DFT (PBEsol) run on spinel Ge3N4, S_N, 1 in 16 finished: computed largest eigenvalue gap in the neighborhood of the Fermi level = 0.623 eV, computed highest occupied to lowest unoccupied eigenvalue gap = 0.000 eV
DFT (PBEsol) run on InGaO3(0001) [#148], 14.1 Å film finished: γ_surf = 1.2 J/m²
DFT (PBE) run on InGaN2 [#156], neutral N_i, 36-atom cell finished: net μ_spin per cell = 1.074 μB, largest local spin magnetic moment μ_spin = 0.272 μB
DFT (r2SCAN) run on NbTa2VSe8 [P-1] (remark: not the ground state) finished: crystallographic density D_x = 7.091 g/cc, mean distance to the closest neighbouring atom = 2.543 Å, lattice parameter a = 6.469 Å, b-axis length = 6.790 Å, length of lattice vector c = 6.798 Å, mean interatomic distance between vanadium and its 6 nearest neighbouring atoms = 2.570 Å
DFT (PBEsol) run on TiPd2Zn [#123] finished: lattice parameter a = 3.223 Å, length of lattice vector c = 5.613 Å, crystallographic density D_x = 9.287 g/cc, mean distance to the closest neighbouring atom = 2.676 Å, shortest nearest-neighbor distance = 2.675 Å
DFT (LDA) run on orthorhombic NiGe(001) [#62], 8.6 Å film (remark: doubtful: it includes the strain energy of another functional's geometry) finished: γ_surf = 1.9 J/m²
DFT (LDA) run on Mg2SSe(11-20) [#160], 8.3 Å film finished: computed band gap = 2.7 eV
HSE06@PBE run on cubic BP(110), 9.6 Å film finished: ionization energy = 6.0 eV